## Ba-Mg-Ag compound BaMgAg [I4/mmm], (100) surface plane, 7.1 Å film
r2SCAN+SOC results
density of states within about 0.2 eV of the Fermi level: 0.689 states/eV per atom

## MnP-type zirconium monotelluride [Pnma]
v2-sregTM results
density of states within about 0.2 eV of the Fermi level: 0.423 states/eV per atom

## Au-Ag compound AuAg [Pmma], (100) surface plane, 11.9 Å film
v2-sregTM results
density of states within about 0.2 eV of the Fermi level: 0.300 states/eV per atom

## nickel chromium sulfide NiCr2S4 [C2/m], (001) surface plane, 5.1 Å film
PBEsol results
density of states within about 0.2 eV of the Fermi level: 0.852 states/eV per atom
largest spin moment on one atom: 0.000 μB
spin polarisation near the Fermi level: -13.78 %

## Ba-Mg-Ag-Ga compound BaMg2Ag2Ga2 [R-3m], (10-11) surface plane, 7.8 Å film
PBEsol results
density of states within about 0.2 eV of the Fermi level: 0.544 states/eV per atom

## Eu-Cd-Sn compound EuCdSn [P63mc]
HISS results
remark: doubtful
density of states within about 0.2 eV of the Fermi level: 0.070 states/eV per atom

## Li2IrSi3 [P63/mmc], (10-10) surface, 8.6 Å film
vdW-DF2 results
density of states within about 0.2 eV of the Fermi level: 0.309 states/eV per atom

## yttrium vanadium germanide YVGe [P4/nmm], (100) surface plane, 7.7 Å film
r2SCAN results
remark: doubtful
density of states within about 0.2 eV of the Fermi level: 0.592 states/eV per atom
spin polarisation near the Fermi level: -19.14 %
largest spin moment on one atom: 1.566 μB

## neodymium iron silicide NdFe2Si2 [I4/mmm]
PBEsol results
density of states within about 0.2 eV of the Fermi level: 1.879 states/eV per atom
spin polarisation near the Fermi level: 70.28 %
largest spin moment on one atom: 3.074 μB

## Fe-Co-Ni compound Fe5Co4Ni [P4/m], (110) surface plane, 8.8 Å film
HSE06 results
density of states within about 0.2 eV of the Fermi level: 0.228 states/eV per atom
spin polarisation near the Fermi level: 10.44 %
largest spin moment on one atom: 3.423 μB

## In2GaAs2Sb [P-3m1], (10-10) surface, 6.8 Å film
HSE06 results
remark: doubtful
density of states within about 0.2 eV of the Fermi level: 0.296 states/eV per atom

## Ti-Pt-In compound Ti2Pt2In [P4/mbm], (100) surface plane, 3.7 Å film
r2SCAN results
density of states within about 0.2 eV of the Fermi level: 1.518 states/eV per atom

## Pd-Au-Bi compound Pd2Au2Bi [P4/mbm], (100) surface plane, 10.8 Å film
r2SCAN results
density of states within about 0.2 eV of the Fermi level: 0.456 states/eV per atom

## Zr6N5 [C2/m], (110) surface, 9.3 Å film
r2SCAN results
density of states within about 0.2 eV of the Fermi level: 0.450 states/eV per atom

## zirconium gold boride Zr2AuB2 [Cmmm], (110) surface plane, 6.1 Å film
r2SCAN results
density of states within about 0.2 eV of the Fermi level: 0.599 states/eV per atom

## La3Zn2Al [P4/mmm], (110) surface, 10.4 Å film
optB88-vdW results
density of states within about 0.2 eV of the Fermi level: 0.863 states/eV per atom